First-principles data

DFT-PBEsol predicts that a neutral As-on-Ga antisite defect (site 2 of 2) in GaAlAs<sub>2</sub> (#160) (32-atom cell, from the pure elements) has a formation energy of 1.98 eV.